Simulation summary

According to r2SCAN, cubic SiC (3C, F-43m) with 6.25% of the silicon atoms replaced by boron (3.0×10²¹ cm⁻³) (periodic array of neutral dopants, at the undoped r2SCAN lattice, no spin-orbit coupling) (remark: not checked against measurements) has a Fermi level below the valence band edge (undoped host with as many holes in jellium) of 0.261 eV. According to LAK on r2SCAN geometries, Si (Fd-3m) with B on 3.12% of the Si sites (1.5×10²¹ cm⁻³) (periodic array of neutral dopants, at the undoped r2SCAN lattice, no spin-orbit coupling) (remark: not checked against measurements) has a Fermi level below the valence band edge (undoped host with as many holes in rigid bands) of 0.392 eV and a density of states at the Fermi level (undoped host with as many holes in rigid bands) of 6.4e+21 per eV per cm³. According to r2SCAN, As-site-doped InAs (F-43m) with 6.6×10²⁰ Si atoms per cm³ (3.7% of that sublattice) (periodic array of neutral dopants, at the undoped r2SCAN+rVV10 lattice, no spin-orbit coupling) (remark: not checked against measurements) has a Fermi level below the valence band edge (undoped host with as many holes in jellium) of 0.203 eV. At the LAK on r2SCAN geometries level, Si3Ge (P-4m2) with Ga on 2.08% of the Ge sites (2.5×10²⁰ cm⁻³) (ordered alloy, periodic array of neutral dopants, at the undoped r2SCAN lattice, no spin-orbit coupling) (remark: not checked against measurements) shows a Fermi level below the valence band edge of 0.152 eV and a Fermi level below the conduction band edge of 1.042 eV.